Simulation summary

## Sr3Hf2SnO9 in P4/mmm, No. 123, P = 2.5 GPa
LAK results
electron effective mass: 0.45 m₀

## NaZnHCl2 in Pmmm, No. 47, P = 15 GPa
DFT-PBE results
electron effective mass: 0.70 m₀

## 15R-zinc(II) sulfide, uniaxial strain ∥ [11-20]: -3.6%
DFT-PBE results
electron effective mass: 0.17 m₀
observed: unstrained ZnS (phase not stated): electron mass 0.28 m_e (at Γ)

## hafnium titanate in I-4m2, No. 119, [110]–[001] shear strain: +1.5%
DFT-PBEsol results
remark: doubtful: the cells may differ in a second way, such as a distortion that only some of them made, so their differences needn't come from the stated change
electron effective mass: 0.96 m₀

## ScHf2TaO8 in I-4, +2% biaxial strain in the (001) plane
rSCAN results
electron effective mass: 1.76 m₀

## W3MoO12 in P4
DFT-r2SCAN results
remark: doubtful
electron effective mass: 0.26 m₀

## GeSn2N4 in P21/m, No. 11
DFT-PBEsol results
electron effective mass: 0.13 m₀

## Li2BiNbO6 in R3, No. 146
DFT-PBEsol results
electron effective mass: 0.75 m₀

## AgTaO3 in R-3c, +1.5% uniaxial strain along [1-100]
DFT (LDA) results
remark: doubtful
electron effective mass: 0.44 m₀

## Al3B5N8 in Imm2, at 3 GPa
PBE+D3(BJ) results
electron effective mass: 0.83 m₀

## AlGa3N4 in P3m1
DFT-PBEsol results
electron effective mass: 0.20 m₀

## LaBiAl2O6 in R32
DFT-r2SCAN results
electron effective mass: 0.33 m₀

## LaYO3 in P3m1
optB88-vdW results
electron effective mass: 1.09 m₀

## Al5BN6 in P3m1, No. 156, P = 7.5 GPa
DFT-PBEsol results
electron effective mass: 0.38 m₀

## InAlO3 in R-3c, No. 167
PBE+D3(BJ) results
electron effective mass: 0.26 m₀

## Pb3SnTi2O9 in Cmmm
AM05 results
remark: doubtful
electron effective mass: 1.19 m₀

## Y4Sb2Se3 in P-43m, No. 215
DFT-r2SCAN results
remark: doubtful: the gap is so narrow that the bands may be inverted
electron effective mass: 0.14 m₀

## HfZrGe2O8 in Pm, No. 6
DFT-PBE results
electron effective mass: 0.37 m₀

## GaBP2 in P-6m2, No. 187
DFT-r2SCAN results
electron effective mass: 0.27 m₀

## 3C-carborundum in F-43m, No. 216, uniaxial ε_[001] = +2.4%, ε⊥ = 0
DFT (LDA) results
electron effective mass: 0.30 m₀
observed: unstrained SiC (3C, F-43m): electron mass 0.32 m_e (conductivity)

## CaYScTe2Se2 in P2/m, No. 10
optB88-vdW results
remark: doubtful
electron effective mass: 0.40 m₀

## WSeTe, nanosheet, in-plane εxx = εyy = +1%
r2SCAN+D3(BJ) results
electron effective mass: 0.34 m₀

## lead dichloride, nanosheet, using the PbBr2 cell parameters
DFT-r2SCAN results
electron effective mass: 0.47 m₀

## Sr2HfSnO6 in C2/m, No. 12
DFT-PBE results
electron effective mass: 0.39 m₀

## SnSi4C5 in P3m1, No. 156, (0001) biaxial strain, ε = -0.75%
GFN1-xTB (tight binding) results
electron effective mass: 0.59 m₀

## InGaSc2N4 in R3m, No. 160, (0001) biaxial strain, ε = +3%
DFT-PBE results
electron effective mass: 0.18 m₀

## K2ClBr in R-3m, +1% biaxial strain in the (0001) plane, other dimensions held
DFT-PBEsol results
electron effective mass: 0.40 m₀

## MgGeV2O8 in Amm2, No. 38
DFT (LDA) results
remark: doubtful
electron effective mass: 1.18 m₀

## Sn4SSe3 in Pm, No. 6, P = 2 GPa
DFT (LDA) results
electron effective mass: 0.18 m₀

## GeSi3O8 in C2, No. 5
mBJ results
electron effective mass: 0.87 m₀

## Na5Sr2As3 in I4/mmm, No. 139
rSCAN results
electron effective mass: 0.14 m₀

## Al2Ga2P3As in Pm, No. 6, uniaxial strain ∥ [100]: +0.8%
r2SCAN+D4 results
electron effective mass: 0.27 m₀